Calculated properties

Calculations on the gas-phase dissociation SnH3(SiMe3) → SnH2(SiMe3) + H with ωB97M-V//ωB97X-D3(BJ) (remark: not checked against measurements) yield a BDE at 0 K of 3.12 eV.